DFT results

r2SCAN-L gives antifluorite magnesium germanide (space group Fm-3m) a formation enthalpy of -0.33 eV atom⁻¹. When Mg2Ge (Fm-3m) is measured, the formation enthalpy is -114 kJ/mol, or -0.394 eV/atom.